PBEsol predicts that NiSi₂Zr in Pmma (at the lattice parameters of ZrTiSi₂) has an average nearest-neighbor distance ⟨d_NN⟩ of 2.444 angstrom and a mean bond length between the Ni site and its 7 nearest neighbours of 2.539 angstrom.